Calculated properties

- fifth transition state in the aqueous cleavage of the Si-N bond of Si(NH2)3-NHSi(OH)3 (a cluster model of silicon nitride) by OH⁻, 3 further explicit waters, etchant at 1 mol/L, associative path; at this point: Si-N breaks: ωB97M-V/SMD//B3LYP-D4 Wiberg bond index of the Si–N bond to the leaving group 0.17, IAO net charge q(Si) of the central atom 1.72 e, IAO partial charge of the leaving nitrogen atom -1.01 e
- tetragonal GeO2, N–vacancy defect pair (N(O)–V(O)), lowest formation energy configuration for each q: r²SCAN (remark: its two charges lie on unlike sites or axes; not checked against measurements) transition level ε(-/+) measured from the VBM 2.16 eV, pressure coefficient of ε(+1/-1) − EV 3 meV/GPa, pressure coefficient of EC − ε(+1/-1) 48 meV/GPa